DFT results

HSEsol predicts that WSnS<sub>4</sub> [P1, no. 1] has a calculated band gap E<sub>g</sub> of 0.0 eV. PBEsol predicts that TaNb<sub>6</sub>Ru<sub>7</sub>(110) [C2/m, no. 12] (8.5 Å thin film) has a calculated band gap E<sub>g</sub> of 0.0 eV. HSE06 gives Co<sub>3</sub>Ag<sub>2</sub>Cu<sub>2</sub>(100) [I4mm, no. 107] (6.6 Å thin film) a calculated band gap E<sub>g</sub> of 0.0 eV. HSE06 gives the (010) surface of Ba2CaUO6 [P21/c] (12.2 Å film) a calculated band gap E<sub>g</sub> of 3.4 eV. LDA predicts that BaRh<sub>2</sub>GaAs(100) [I4mm, no. 107] (8.4 Å thin film) has a calculated band gap E<sub>g</sub> of 0.0 eV. HSE06 predicts that Ca<sub>4</sub>YSe<sub>5</sub>(001) [I4/mmm, no. 139] (14.6 Å thin film) has a calculated band gap E<sub>g</sub> of 0.0 eV. r2SCAN predicts that a sheet of Nb3WSe8 [Cm] (2 layers) has a calculated band gap E<sub>g</sub> of 0.0 eV. HSE06 predicts that Pb<sub>2</sub>TiSnO<sub>6</sub> [Pmm2, no. 25] has a calculated band gap E<sub>g</sub> of 3.4 eV. PBEsol predicts that Ti<sub>2</sub>Nb<sub>2</sub>CN<sub>3</sub> [C2/m, no. 12] has a calculated band gap E<sub>g</sub> of 0.0 eV. HISS+SOC gives InGa<sub>3</sub>AlSb<sub>5</sub>(010) [Cm, no. 8] (4.4 Å thin film) a calculated band gap E<sub>g</sub> of 1.8 eV. HSE06 gives CaAu<sub>2</sub>SiS<sub>4</sub> [I222, no. 23] a calculated band gap E<sub>g</sub> of 2.0 eV. r2SCAN predicts that the (001) surface of VNiGe [Pnma] (7.0 Å film) has a calculated band gap E<sub>g</sub> of 0.0 eV.